1. Al₂O₃/GaN(0001) stack, Ga vacancy (charge +3; 3.4 Å into the GaN from the interface at the Ga face (0001) of GaN; nearest its centre are N at 0.6 Å, N at 1.7 Å and N at 1.7 Å) in a stack: PBEsol on HSE06 geometries (remark: atoms' shifts narrowly missed their lab check; one small model of the interface; the glass has partly ordered; includes a wider rearrangement of the stack; atoms move off their sites) initial-state N 1s binding energy shift due to the defect, for a single atom 3.4 Å from the defect centre 0.44 eV, initial-state Ga 2p binding energy shift due to the defect, for a single atom 3.4 Å from the defect centre 0.88 eV
2. Al₂O₃/Al₀.₂₅Ga₀.₇₅N(0001) stack, N dangling bond (backed by three Al) (charge -1; 1.3 Å into the Al0.25Ga0.75N from the interface at the N face (000-1) of Al0.25Ga0.75N; nearest its centre are N at 0.0 Å, Al at 1.8 Å and Al at 1.8 Å) in a stack: PBEsol on HSE06 geometries (remark: atoms' shifts narrowly missed their lab check; one small model of the interface; the glass has partly ordered) initial-state N 1s binding energy shift due to the defect, for a single atom 0.0 Å from the defect centre -2.11 eV, defect-induced Al 2p XPS binding energy shift in the initial-state approximation, averaged over the 2 atoms forming the lower-valued of 2 sets located 1.8 Å from the center of the defect -0.86 eV, initial-state Al 2p core-electron binding energy shift (ΔCEBE) induced by the defect on one atom lying 1.8 Å from its centre, the higher in value of 2 classes at that radius -0.79 eV, initial-state Al 2p binding energy shift due to the defect, for a single atom 2.7 Å from the defect centre -0.35 eV, initial-state contribution to the defect-induced N 1s binding-energy shift ΔEB, averaged over 3 atoms at a distance of 2.9 Å from the defect center -0.57 eV, initial-state N 1s binding energy shift due to the defect, for a single atom 3.1 Å from the defect centre -0.38 eV